When cubic ordered TiTa0.5Nb0.5 (F-43m, No. 216) is calculated with r²SCAN, the Re(ε) at 633 nm is -1.4 and the ε2 at 633 nm is 13.
When trigonal Br6Na2Pa (P-31c, No. 163) is calculated with r2SCAN+rVV10, the magnitude of the spin contribution to the protactinium magnetic moment in the presence of SOC is 0.90 Bohr magnetons and the total ms (with SOC) is 0.94 μB per formula unit.